First-principles data

Compound & System & Theory & Remark & Spacing between cation layers 1 and 2 (counted from the face with the higher vacuum level) [Å] & Spacing between cation layers 2 and 3 (counted from the face with the higher vacuum level) [Å] \\
\hline
free-standing cubic (P-43m) ZrO$_2$(111) slab with 3 cation layers & bare, held to its symmetry & r²SCAN+rVV10 & not checked against measurements; keeps its phase only while its symmetry is held & 2.900 & 2.902 \\